DFT results

compound  space group  method  result  experiment
NaLi<sub>4</sub>CuAs<sub>2</sub>  #9  DFT (r2SCAN)  E<sub>f</sub> -0.62 eV/atom  -
Nd14O20Se  P-3  r²SCAN+U  bulk elastic modulus 125 GPa  -
CsZr<sub>6</sub>Se<sub>8</sub>  #147  DFT (r2SCAN)  E<sub>f</sub> -1.58 eV/atom  -
Zr2Ru3OsSi2  Pn-3m  a fit to the RPA's screening (on r²SCAN's bands)  inverse screening radius 1.52 Å⁻¹  -
Sc<sub>2</sub>Hf<sub>5</sub>N<sub>8</sub>  #139  DFT (r2SCAN)  net spin moment 0.00 μB/atom  -
SrTh2N3  P-3m1  DFT (r2SCAN)  volume 17.9 Å^3/atom  -
epsilon-ZrH2  I4/mmm  DFT (r2SCAN)  E<sub>f</sub> -0.64 eV/atom  formation enthalpy = -0.5839 eV/atom (single crystal, 298 K)
Cu<sub>2</sub>BeSiTe<sub>4</sub>  #7  r²SCAN+rVV10  E<sub>f</sub> -0.18 eV/atom  -